Calculated properties

Compound	Space group	Case	Method	Result
La2YO2	I4/mmm	+3.6% uniaxial strain along [100]	r²SCAN+SOC	computed bandgap 0.00 eV
HgMg2S2Te	P3m1	+0.5% uniaxial strain along [0001]	HSE	computed minimum vertical band gap 0.375 eV; strain energy 0.130 meV atom⁻¹; uniaxial stress (tension positive) 0.327 GPa